Simulation summary

r2SCAN gives TbNiAl₂ in #63 a density of 6.34 g/cm³, an energy above competing phases of -33 meV/atom and a states at Fermi level of 0.40 per eV per atom.

r2SCAN predicts that Ni₄Si₃As in #6 has a density of 6.57 g/cm³, an energy above competing phases of 56 meV/atom and a states at Fermi level of 0.36 per eV per atom.

PBEsol predicts that Mg3Ag8Be in Amm2 has a density of 7.95 g/cm³ and a states at Fermi level of 0.30 per eV per atom.

r²SCAN+rVV10 gives Be₂BPN₄ in #31 a density of 3.34 g/cm³ and a cohesive energy of 5.82 eV/atom.

r2SCAN predicts that RbSc₁₅O₄ in #187 has a density of 3.43 g/cm³, a cohesive energy of 4.84 eV/atom and a states at Fermi level of 0.513 per eV per atom.

r2SCAN gives MgAlF₅ in #15 a density of 3.11 g/cm³, an energy above competing phases of 46 meV/atom and a cohesive energy of 5.19 eV/atom.

r2SCAN gives RbTaTeO₆ in #91 a density of 5.98 g/cm³, an energy above competing phases of -82 meV/atom and a cohesive energy of 5.26 eV/atom.

PBEsol gives Pb₃CuRu₄O₁₄ in #166 a density of 8.35 g/cm³ and a states at Fermi level of 0.73 per eV per atom.